polar Pca2₁ phase of HfO$_{2}$ with 6.25 cat.% Sc and H on 3.12% of anion sites, stress-free, Hf$_{30}$Sc$_{2}$O$_{62}$H$_{2}$ SQS supercell, one configuration by r²SCAN+rVV10 => mean atomic charge of Sc from Bader analysis 2.11 e, mean atomic charge of Hf from Bader analysis 2.73 e, mean atomic charge of O from Bader analysis -1.37 e, mean atomic charge of H from Bader analysis -0.66 e